{"compound": "Ac3FeO6", "space_group": "No. 36", "method": "r2SCAN+U", "m*_DOS (electrons) [m_e]": 1.4, "effective density of states for electrons at T = 300 K [cm^-3]": 4.1e+19, "E(next same-spin CB) − E(lowest CB) [eV]": 0.10, "energy of the opposite-spin conduction band minimum above the CBM [eV]": 0.50, "hole mass [m_e]": 6.8, "density-of-states mass md* for holes [m_e]": 5.2}